DFT results

Li₃UO₄ in I4/mmm; hybrid DFT (HSE06); theoretical energy gap 3.4 eV
K2PbSnGeS4 in Cm; DFT (r2SCAN); volume per atom 27 A^3/atom
Cr₂Ga₂Se₅ in P-3m1; rVV10; crystal density 5.024 g/cm3; mean nearest-neighbour (NN) spacing 2.535 Å; lattice parameter a 3.906 Å; lattice parameter c 15.97 Å; mean distance d_avg of the 6 nearest atoms from the Cr site 2.670 Å
Sr₃Fe₂SnO₉ in P-3m1; hybrid DFT (HSE06); magnetic moment 0.5 Bohr magnetons per atom
C₁₂H₄I₄Te₂S₄ in P-1; rVV10; volume per atom 20 A^3/atom
FeIr₂Zn in P4/mmm; DFT-PBEsol (remark: not the ground state); magnetic moment 0.4 Bohr magnetons per atom
Hg₅SSeTe₃ in R3m, +1.6% (0001) biaxial strain; SOGGA; elastic strain energy 3.790 meV per atom; half-trace of the in-plane stress tensor (compression negative) 1.220 GPa
Co5Ir in P4/mmm; DFT-PBEsol; lattice parameter a 2.549 Å; lattice parameter c 10.23 Å; crystal density 12.16 g/cm3; mean nearest-neighbour (NN) spacing 2.455 Å; shortest center-to-vertex distance in the Ir coordination polyhedron 2.549 Å; d_max from Ir to its first coordination shell 2.573 Å
Mn₂GeBr₆ in P-31m; DFT (LDA); minimum optical phonon frequency ω_min at the Γ point (imaginary modes negative) 50.08 cm^-1
Ti5MoSi2 in P-4m2; PET-OMat-S (machine-learned potential); minimum optical phonon frequency ω_min at the Γ point (imaginary modes negative) 146.3 cm^-1
1T-NbSe₂, uniaxial [11-20] strain of +2.4%; DFT (LDA); electronic DOS in a window of about ±0.2 eV centered on the Fermi energy 0.564 states/eV per atom; average electron speed at the Fermi level 4.893 10⁵ m/s; elastic strain energy 4.909 meV per atom; uniaxial tensile stress (negative in compression) 3.109 GPa
HfSnPtS₆ in P-31c; SCAN+rVV10; volume per atom 22 A^3/atom